Q: What does r²SCAN give for rhombohedral Ba$_{2}$AuP (R$\bar{3}$m)?
A: The theoretical E$_{g}$ (direct) is 0.871 eV.

Q: What does HISS give for a (100)-oriented orthorhombic BaZnO$_{2}$ surface (Pna2$_{1}$) (t$_{film}$ = 6.3 Å)?
A: The theoretical E$_{g}$ (direct) is 3.787 eV.

Q: What does GGA-PBEsol give for a (010)-oriented orthorhombic SrCaMgP$_{2}$ surface (Cmc2$_{1}$) (t$_{film}$ = 8.2 Å)?
A: The theoretical E$_{g}$ (direct) is 0.969 eV.

Q: What does r²SCAN give for cubic TiMnCoGe (F$\bar{4}$3m)?
A: The theoretical E$_{g}$ (direct) is 0.446 eV.